We ran MACE-MPA-0 (machine-learned potential) on a V_Co^× center in RuCo3Si4 (space group R3, #146) (32-atom cell, from the pure elements) and found that its formation energy is 1.5 eV.
We ran GGA-PBEsol on a Ga_P^× center (next to 3 B) in InGaBP3 (space group P3m1, #156) (24-atom cell, from the pure elements) (remark: doubtful) and found that its formation energy is 0.8 eV.
We ran revPBE on a P_Nb^× center in NbP (space group I41md, #109) (36-atom cell, Nb-rich) (remark: doubtful: it includes the strain energy of another functional's geometry) and found that its formation energy is 6.2 eV.
When an Y_Sc^× center (site 3 of 3) in ordered YSc1.5Al0.5N3 (space group P3m1, #156) (36-atom cell, from the pure elements) is calculated with RPBE (remark: doubtful: it includes the strain energy of another functional's geometry), the formation energy is 1.2 eV.
We ran GGA-PBE on a Cu_i^× center in half-Heusler ScPdSb (24-atom cell, from the pure elements) (remark: doubtful: it includes the strain energy of another functional's geometry) and found that its formation energy is 1.2 eV.
When a neutral Se-on-Te antisite in Pd2TeSe3 (space group Pc) (24-atom cell, from the pure elements) is calculated with GGA-PBE (remark: doubtful: it includes the strain energy of another functional's geometry), the formation energy is -0.1 eV.
When a neutral Pt interstitial in Na2PtO2 (space group Immm) (under -1.2% of biaxial strain in the (001) plane, 35-atom cell, from the pure elements) is calculated with MACE-MPA-0 (machine-learned potential), the formation energy is 4.0 eV.
When a V_Si^× center (site 1 of 7) in ordered W0.5Mo0.5Ge0.25Si1.75 (space group Pm, #6) (24-atom cell, from the pure elements) is calculated with GGA-PBEsol, the formation energy is 2.9 eV.